- Ti3Pd4 in I4/mmm: PET-OMAD-S (machine-learned potential) (remark: doubtful: the cell is unstable against strain in DFT) shear modulus (Hill average) 50.07 GPa, Young's modulus (Hill average) 135.8 GPa, elastic constant C11 186.2 GPa, elastic constant C12 161.1 GPa, elastic constant C13 126.6 GPa, elastic constant C33 216.6 GPa
- monoclinic Al₂B₃As₃Sb₂ in C2, monoclinic, germanium on the aluminum site (Ge_{Al}) (site 2 of 2), 1 in every 10 substituted: PET-OMat-S (machine-learned potential) substitution energy 1.06 eV
- monoclinic Na₂AcYS₄ in P2/m, monoclinic, phosphorus on the sulfur site (P_{S}) (next to 2 Ac, 3 Na and 1 Y), 1 in every 16 substituted: vdW-DF2 net spin moment of the cell 1 μB
- CaS2O6 in R3: rVV10 lowest optical phonon at the zone centre (negative if imaginary) 92.48 cm⁻¹
- tetragonal Fe₂Pt₉Au in P4/mmm, tetragonal, nickel on the platinum site (Ni_{Pt}) (site 3 of 4), 1 in every 36 substituted: r2SCAN meta-GGA lattice constant a 3.904 Å, lattice constant c 11.79 Å, mean distance from the doped site to its 12 nearest neighbours 2.693 Å, change in volume per atom -0.559 %
- monoclinic Ga₃P₂As in Cc, monoclinic: TASK calculated smallest direct gap 2.279 eV
- orthorhombic NbRuCoAg in Pmmm, orthorhombic, platinum on the ruthenium site (Pt_{Ru}), with 25% platinum: optB86b-vdW (remark: doubtful: the average over energy may be far from the value at the Fermi level itself, and can even change the other way) spin polarisation near the Fermi level -21.92 %
- monoclinic Sc₄HfTiO₁₀ in Cm, monoclinic, neutral scandium vacancy (V_{Sc}) (site 3 of 4), pure-element reservoirs, 48-atom supercell: BEEF-vdW (remark: doubtful: it includes the strain energy of another functional's geometry) formation energy 13.69 eV